DFT results

Compound & Symmetry & Case & Functional & Remark & Result \\
\hline
Sr$_{6}$S$_{5}$Se & C2/m & - & PET-OMat-S (machine-learned potential) & - & lowest zone-center optical phonon frequency (negative if imaginary) 92.13 cm^-1 \\
SrCu$_{2}$B$_{2}$O$_{6}$ & I4/mcm & neutral interstitial F, supercell size: 44 atoms, reference: pure elements & DFT-r2SCAN & not the ground state & formation energy E$_{f}$ -1.9 eV \\